First-principles data

| compound | space group | case | method | remark | result |
|---|---|---|---|---|---|
| rhombohedral NaBrF₂ | R3̄m, No. 166 | - | LDA (VWN) | - | computed smallest direct gap 1.395 eV |
| MoAs | P63/mmc | - | r²SCAN | - | computed band gap 0.00 eV |
| trigonal CaPbSeO₆ | P312, No. 149 | - | HSE | - | mean electron mass 0.41 electron masses |
| hexagonal Gd₃Pt₂In₃ | P6̄2m, No. 189 | - | GAM | - | density of states within about 0.2 eV of the Fermi level 0.817 states/eV per atom; spin polarisation near the Fermi level -28.70 %; largest spin moment on one atom 6.707 μB |
| monoclinic Fe₂Cr₃O₁₂ | P2₁/c, No. 14 | - | GGA-PBEsol | not the ground state; without LO-TO splitting | top optical phonon 993 cm⁻¹ |
| CrMoP2 | P-6m2 | P-6m2 order with 6% unlike pairs | rev-vdW-DF2 | doubtful: it includes the strain energy of another functional's geometry | energy relative to the P-6m2 order with 12% unlike pairs 3.447 meV/atom |
| monoclinic GaB₅N₃As₃ | Cm, No. 8 | - | PET-OMAD-S (machine-learned potential) | - | shear modulus (Hill average) 52.09 GPa; Young's modulus (Hill average) 132.2 GPa; Poisson's ratio (Hill average) 0.269; longitudinal speed of sound in a polycrystal 6.060 km/s; transverse speed of sound in a polycrystal 3.407 km/s; elastic Debye temperature 492.4 K |
| triclinic ordered SnCdSe₀.₂₅S₀.₂₅Te₁.₅ | P1̄, No. 2 | - | r²SCAN | - | volume 28.5 Å³ per atom |